Task: estimate the GGA-PBEsol result for a (100) surface slab of intermetallic Zr2ZnAl (~11 Å thick ({110} of the parent tetragonal lattice), outermost Al replaced by Ga).
Answer: electronic DOS in a window of about ±0.2 eV centered on the Fermi energy 0.988 states/eV per atom

Q: What does DFT-LDA give for ilmenite-type CuVO3 (R-3)?
A: The computed widest band gap in the vicinity of the Fermi level is 0.740 eV and the computed E_LUMO − E_HOMO is 0.740 eV.

Q: What does vdW-DF3-opt1 give for a (010)-oriented orthorhombic intermetallic CaCuIn2 surface (Cmcm) (slab thickness = 16.0 Å)?
A: The WF is 3.2 eV.

Q: What does PET-OMat-S (machine-learned potential) give for neutral V_{P} (site 2 of 3) in monoclinic Al8P3As4Sb (Pm) (64-atom supercell, referenced to the pure elements)?
A: The E_form is 3.6 eV.

Task: estimate the HSE06 hybrid DFT result for monoclinic lithium magnesium zirconium sulfide (Li2MgZrS4) (P2/m).
Answer: hole effective mass (harmonic mean over directions) 0.583 mₑ

Task: estimate the r²SCANh result for P_{O} (next to 2 Pt and 1 Ti) in tetragonal titanium platinum oxide (TiPtO4) (I4_1md) (1 of 24 replaced).
Answer: computed E_LUMO − E_HOMO 0.848 eV, total magnetic moment per cell 1 Bohr magnetons and maximum local spin moment 0.402 Bohr magnetons

Q: What does r2SCAN meta-GGA give for a (110)-oriented tetragonal intermetallic LaYAgAl surface (P4mm) (slab thickness = 7.6 Å)?
A: The avg. NN distance rNN is 3.082 Å, the z_max − z_min of the slab's atomic positions is 5.227 Å and the minimum nearest-neighbour distance is 2.924 Å.

Q: What does r2SCAN meta-GGA give for S_{O} in rhombohedral Sr2CuO2Cl (R-3m) (1 of 8 replaced)?
A: The unit-cell edge length a is 4.082 Å, the cell length c is 27.85 Å, the mean shortest interatomic distance from the doping site is 2.036 Å and the ΔV_atom/V_atom is 5.002 %.